DFT results

Q: What does DFT-PBEsol give for Ir_6 on Si(111):CH$_{3}$, one CH$_{3}$ per outermost Si atom (lowest-lying isomer found, unreacted with the support) (remark: the same calculation in r2SCAN+rVV10 missed its lab check; may include a change of the surface itself; an atom lies within the surface; includes the cost of raising sunken adatoms to the surface; a larger cell may hold a lower, longer shape; rests on an intact structure that is metastable against reacting with the surface; a cluster changed between flat and heaped in this method; the flat form isn't level)?
A: The E$_{b}$/n relative to isolated adatoms (positive = attractive) is -1.85 eV.